Calculated properties

Cs$_{3}$PmTm$_{2}$Te$_{6}$ (C2/m, no. 12) by r2SCAN+rVV10 shifted to the HSE06 gap (remark: 4f levels left out) => calculated absorption onset energy minus bandgap 0.89 eV, threshold energy for direct absorption of 10 per micrometer 2.89 eV, linear absorption coefficient (direct transitions, 589 nm) 0.00 per μm, photovoltaic efficiency limit of a 0.5 μm film from direct optical transitions 5.0 %
Fr$_{2}$CaBr$_{4}$ (I4/mmm, no. 139) by r2SCAN+rVV10 => density of states effective mass for electrons 0.35 m₀, 300 K effective density of conduction-band states N$_{C}$ 5.1e+18 cm^-3, splitting between the lowest and second-lowest conduction bands 0.47 eV, hole eff. mass 7.3 m₀, density of states effective mass of holes 9.6 m₀, N$_{V}$ (300 K) 7.4e+20 cm^-3
TiW (Cmmm) by r2SCAN meta-GGA => bulk modulus 199 GPa
PuBr2 (P-3m1) by r2SCAN+rVV10 => reflectance at a wavelength of 450 nm 10 %, reflectance at a wavelength of 550 nm 10 %, reflectance at a wavelength of 633 nm 16 %, reflectance at a wavelength of 650 nm 17 %
Ni4Cu4Zn (I4/mmm) by r2SCAN meta-GGA => elastic constant C$_{11}$ 319 GPa, elastic constant C$_{12}$ 82.8 GPa, elastic constant C$_{13}$ 151 GPa, elastic constant C$_{33}$ 241 GPa, elastic constant C$_{44}$ 112 GPa, elastic constant C$_{66}$ 34.9 GPa
ScMg$_{2}$Zn$_{9}$ (R$\bar{3}$m, no. 166) by r2SCAN meta-GGA => average QTAIM atomic volume of Sc 13.0 Å3, average QTAIM atomic volume of Mg 6.6 Å3, average QTAIM atomic volume of Zn 18.1 Å3
HfPd$_{3}$In$_{2}$ (Cmmm, no. 65) by r2SCAN meta-GGA => hyperbolic bandwidth 0.00 eV, mean imaginary dielectric constant ε₂ due to interband transitions at wavelengths of 800 to 2500 nm 37
Co$_{2}$As$_{2}$O$_{5}$ (P$\bar{1}$, no. 2) by r2SCAN+U => N$_{V}$ (300 K) 5.1e+20 cm^-3, valence-band separation E$_{v1}$ − E$_{v2}$ within the VBM spin channel 0.13 eV, separation of the valence-band edges of the two spin channels 0.07 eV
Sc$_{2}$Ni$_{3}$Al (P6$_{3}$/mmc, no. 194) by r2SCAN meta-GGA => interband ε$_{2}$ at 3 eV 11, interband ε$_{2}$ at 5 eV 5.6
Au$_{5}$Al$_{3}$ (P4/mmm, no. 123) by r2SCAN meta-GGA => B$_{0}$ 142 GPa
Zr$_{3}$RhPt$_{2}$Al$_{3}$ (P$\bar{6}$2m, no. 189) by r2SCAN meta-GGA => abs. cross section per particle volume (small sphere in water, 400–700 nm) 14 μm²/μm³, abs. cross section per particle volume (small sphere in water, 700–1350 nm) 4.6 μm²/μm³
C16H11BrI2Te (P-1) by r2SCAN+rVV10 => distance between the nearest carbon and hydrogen atoms 1.08 Å, nearest-neighbour C–C distance 1.37 Å, distance between the nearest carbon and bromine atoms 1.91 Å, distance between the nearest carbon and tellurium atoms 2.14 Å, distance between the nearest tellurium and iodine atoms 2.93 Å
FrCrF$_{5}$ (Pnma, no. 62) by r2SCAN+U => francium electric field gradient (V$_{zz}$) 5.50 ×10²¹ V/m², Fr-site field-gradient asymmetry parameter 0.36, chromium electric field gradient (V$_{zz}$) -7.77 ×10²¹ V/m², Cr-site field-gradient asymmetry parameter 0.84, size of the Cr NMR quadrupolar coupling C$_{Q}$ 28.2 MHz, highest pure quadrupole resonance frequency of chromium 15.7 MHz
W$_{5}$MoCr$_{4}$ (P4/mmm, no. 123) by r2SCAN meta-GGA => B$_{0}$ 291 GPa
Rb$_{5}$KF$_{6}$ (C2/m, no. 12) by r2SCAN meta-GGA => mean atomic volume 22 A^3/atom
C$_{17}$H$_{17}$BrO$_{4}$ (P$\bar{1}$, no. 2) by r2SCAN+rVV10 shifted to the HSE06 gap => long-wavelength limit of the optical refractive index n$_{∞}$ 1.70, high-frequency dielectric constant 2.88, n at 589 nm 1.73, Δn(λ → ∞) 0.241, birefringence (λ = 589 nm) 0.272, Abbe number (ν$_{d}$) 28
CuB2O4 (I-42d) by r2SCAN meta-GGA => average QTAIM atomic volume of Cu 12.0 Å3, average QTAIM atomic volume of B 1.1 Å3, average QTAIM atomic volume of O 11.7 Å3
SrPd$_{3}$As$_{2}$ (C2/m, no. 12) by r2SCAN meta-GGA => average net Bader charge per Sr atom 1.42 e, average net Bader charge per Pd atom -0.25 e, average net Bader charge per As atom -0.34 e
CuGeTeO$_{6}$ (C2/c, no. 15) by r2SCAN meta-GGA => elastic constant C$_{46}$ -0.6 GPa
Sr$_{2}$LaFe$_{2}$O$_{7}$ (I4/mmm, no. 139) by r2SCAN+U => interband ε$_{2}$ at 0.5 eV 3.5, interband ε$_{2}$ at 0.75 eV 3.0, interband ε$_{2}$ at 1 eV 3.7, interband ε$_{2}$ at 1.25 eV 4.0, interband ε$_{2}$ at 1.5 eV 2.1, interband ε$_{2}$ at 2 eV 0.66
Ca$_{5}$ZnPb$_{3}$ (P6$_{3}$/mcm, no. 193) by r2SCAN meta-GGA => plasma frequency ω$_{p}$ 2.63 eV, r.m.s. Fermi speed 3.20 ×10⁵ m/s, electrical resistivity times electron MFP 25.0 ×10⁻¹⁶ Ω m², minimum plasma frequency 1.87 eV, highest plasma frequency ω$_{p}$ in any direction 3.71 eV, resistivity scaling figure of merit ρλ for the best axis 13.4 ×10⁻¹⁶ Ω m²
K$_{3}$NaNp$_{2}$O$_{6}$ (C2/c, no. 15) by r2SCAN+U => net spin moment 0.5 μB/atom
BaNdInO$_{4}$ (P2$_{1}$/c, no. 14) by r2SCAN meta-GGA => average net Bader charge per Ba atom 1.56 e, average net Bader charge per Nd atom 2.13 e, average net Bader charge per In atom 1.92 e, average net Bader charge per O atom -1.40 e
ScCoH$_{3}$ (Cmcm, no. 63) by HSE06 hybrid DFT => calculated band gap 0.5 eV